Calculated properties

At the DFT-HSE06 level, SnLa2MgO6 [R-3] (+1.6% uniaxial deformation along [0001]) shows a lowest zone-center optical phonon frequency (negative if imaginary) of -53.07 cm-1.